DFT results

| crystal | symmetry | system | theory | remark | result |
|---|---|---|---|---|---|
| Si₄GeC₃ | P4̄3m, #215 | - | r2SCAN meta-GGA | doubtful | density of states within about 0.4 eV of the Fermi energy 0.094 states/eV per atom |
| ordered Mg₅Al₀.₅In₁.₅ | Cm, #8 | - | r2SCAN meta-GGA | - | density of states within about 0.4 eV of the Fermi energy 0.342 states/eV per atom |
| Hf₂TaNbN₄ | P3m1, #156 | neutral nitrogen monovacancy (V_N) (next to 3 Hf and 3 Ta), 32-atom cell | DFT (PBE) | - | density of states within about 0.4 eV of the Fermi energy 0.310 states/eV per atom |
| VFe₂CoN | Pmmm, #47 | - | DFT (PBEsol) | doubtful | density of states within about 0.4 eV of the Fermi energy 0.902 states/eV per atom; spin polarization ratio near the Fermi energy -11.58 %; largest local spin magnetic moment μ_spin 2.243 μ_B; energy of mixing ΔE_mix (reference states: VFe₃N and VCo₃N, both in space group P4/mmm) -19.89 meV atom⁻¹ |
| MnNi₃O₄ | P2/m, #10 | - | DFT (PBEsol) | - | density of states within about 0.4 eV of the Fermi energy 0.416 states/eV per atom; largest local spin magnetic moment μ_spin 3.686 μ_B |
| VSi₃C₄ | P3m1, #156 | boron substituting for carbon (B_C) (site 4 of 4), 1 in 16 | DFT-LDA | - | density of states within about 0.4 eV of the Fermi energy 0.307 states/eV per atom; spin polarization ratio near the Fermi energy 3.45 %; total spin magnetic moment of the cell 0.550 μ_B; largest local spin magnetic moment μ_spin 0.175 μ_B |
| TaW₃Si₈ | Pmmm, #47 | neutral silicon monovacancy (V_Si) (next to 5 Si, 1 Ta and 4 W), 24-atom cell | DFT-LDA | - | density of states within about 0.4 eV of the Fermi energy 0.324 states/eV per atom |
| Ti₂NbVO₈ | P1, #1 | - | DFT (PBEsol) | - | density of states within about 0.4 eV of the Fermi energy 0.389 states/eV per atom; spin polarization ratio near the Fermi energy 72.90 %; largest local spin magnetic moment μ_spin 1.147 μ_B; energy of mixing ΔE_mix (reference states: TiVO₄ and TiNbO₄, both in space group Pc) -20.39 meV atom⁻¹ |
| Si₃CGe₂ | P3m1, #156 | neutral silicon monovacancy (V_Si) (next to 4 Ge), 24-atom cell | DFT-LDA | - | density of states within about 0.4 eV of the Fermi energy 0.234 states/eV per atom |
| ordered Zr₀.₅Ti₀.₅Si | Pmn2₁, #31 | - | DFT (PBE) | - | density of states within about 0.4 eV of the Fermi energy 0.384 states/eV per atom |
| TiZrN2 | P4/mmm | neutral N vacancy (next to 2 Ti and 4 Zr), 32-atom cell | r2SCAN+rVV10 | - | density of states within about 0.4 eV of the Fermi energy 0.430 states/eV per atom |
| AgInSe₂ | P4/nmm, #129 | neutral antisite indium on the silver sublattice (In_Ag), 32-atom cell | DFT (PBE) | - | density of states within about 0.4 eV of the Fermi energy 0.278 states/eV per atom |
| TaNbW₂O₈ | Cmmm, #65 | - | DFT (PBE) | - | density of states within about 0.4 eV of the Fermi energy 0.363 states/eV per atom |
| KCo2In9 | P6/mmm | - | vdW-DF | - | density of states within about 0.4 eV of the Fermi energy 0.322 states/eV per atom |
| TiNbH₄ | R3̄m, #166 | neutral hydrogen monovacancy (V_H) (4-fold site), 24-atom cell | r2SCAN meta-GGA | - | density of states within about 0.4 eV of the Fermi energy 0.404 states/eV per atom |
| ordered ZrSi₀.₅Ge₀.₅ | P2₁/m, #11 | niobium substituting for zirconium (Nb_Zr) (next to 3 Ge and 4 Si), 12.5% Nb | BLYP | - | density of states within about 0.4 eV of the Fermi energy 0.360 states/eV per atom |